| Formula | Space group | Case | Method | Remark | Result |
|---|---|---|---|---|---|
| TiSi | Pnma, #62 | bromine interstitial (Br_i), other low-energy position, Br in place of a host Si pushed off-site, Br neighbors Ti ×5 and Si ×2, Br offset 0.59 Å from the nearest regular Si lattice site | PBEsol on rescaled r2SCAN geometries | not checked against measurements; the lowest interstitial has a host atom off its site, which may take a high barrier to reach; the small cell strains the interstitial, raising its energy | energy relative to the most stable r2SCAN site (Br with 5 Ti and 2 Si neighbors, host Si displaced off the lattice sites) excluding zero-point energy 0.03 eV |
| a P vacancy near the interface of pseudomorphic In0.5Ga0.5P on GaAs(001) | - | 6.3 Å into the In0.5Ga0.5P from interface 1, at a site bonded to 2 Ga + 2 In | HSE06 | one site in one model; one charge is only metastable; this method missed its lab check | energy of the -1/-2 transition level relative to the valence-band edge of GaAs 1.35 eV; E_C − E_t (-1/-2, GaAs) -0.10 eV; energy of the -1/-2 transition level relative to the valence-band edge of In0.5Ga0.5P 1.70 eV; E_C − E_t (-1/-2, In0.5Ga0.5P) 0.06 eV |
| substitutional chlorine impurity (Cl_O) in amorphous In-Ga-Zn-O of composition In:Ga:Zn = 10:1:1 | - | - | r2SCAN | a learned potential made the glass; not checked against measurements; a lower hop is often missed; one hop doesn't show how mobile it is | SD of the lowest hop barrier over sites, Cl hopping at charge +1 0.87 eV |
| cubic BN | - | carbon dopant on a boron site next to a carbon dopant on a boron site (C_B–C_B), charge +1, spin 1/2, about Cs symmetry, nucleus: N with 1 C at 1.42 Å and 2 B at 1.53 Å, 2.09 Å from the atom with the most spin | DD-PBE0 on HSE06 geometries | the sign means little, as η is near 1 | ¹⁴N nuclear quadrupole coupling constant 3.45 MHz |
| elementary step CH3C(CH2)N* → CH3CN* + CH2* over the Si termination of CoSi2(111) in the presence of preadsorbed nitrogen (5.4 atoms/nm²) | - | surface cell area 1.12 nm² | optB88-vdW//rev-vdW-DF2 | the same calculation in rev-vdW-DF2 missed its lab check on clean surfaces' barriers; the surface itself rearranges; the layer rearranges into a lower form than its reference; the layer has a lower arrangement that the search missed; the barrier may be too high, as the path starts above the reactants' lowest state; may include a further rebuilding of the surface; the layer is metastable | activation barrier for the back reaction starting from separately adsorbed products 1.09 eV |
| H atom transfer from adsorbed CH3CH(CH3)NH to the Al-terminated Ni2Al3(10-11) surface, leaving CH3CH(CH3)N* | - | - | RPBE//rev-vdW-DF2 | - | activation energy from the adsorbed reactant 1.75 eV |
| monoclinic Ga2O3 | - | iron dopant on a gallium site next to a magnesium dopant on a gallium site (Fe_Ga–Mg_Ga), lowest-energy configuration for each charge state | r2SCAN | not checked against measurements | trap level E_t − E_v (−1/0) 1.01 eV; ∂(ε(0/-1) − E_VBM)/∂P 20 meV/GPa; d[E_C − ε(0/-1)]/dP 25 meV/GPa |
| Cu | Fm-3m, #225 | cleavage along a (100) plane doped with Ga at Cu sites, 1 Ga per 4 primitive in-plane unit cells (planar density 3.92 × 10¹⁴ cm⁻²), electrically neutral cell, fracture plane between layers initially 1.79 Å apart | RPBE on rescaled r2SCAN geometries | the same calculation in r2SCAN missed its lab check | E_seg per Ga atom (bulk → relaxed cleavage surface, negative values weaken cohesion) -0.34 eV; change in relaxed work of separation ΔW_sep/W_sep,0 relative to the pure crystal -8.1 % |